First-principles data

Cu<sub>4</sub>MgO<sub>3</sub> [P-42c] by r²SCAN => density 5.03 g/cm³, energy above competing phases 301 meV/atom, cohesive energy 4.05 eV/atom
Be<sub>2</sub>V(PO<sub>4</sub>)<sub>2</sub> [P2<sub>1</sub>/c] by r2SCAN+U => density 3.29 g/cm³, energy above competing phases 65 meV/atom
CaGe<sub>2</sub>Bi<sub>2</sub> [P6<sub>3</sub>/mmc] by r²SCAN => density 6.76 g/cm³, energy above competing phases 166 meV/atom, cohesive energy 3.09 eV/atom, states at Fermi level 0.17 per eV per atom
SrMnSi<sub>2</sub>O<sub>6</sub> [C2/c] by r2SCAN+U => density 4.04 g/cm³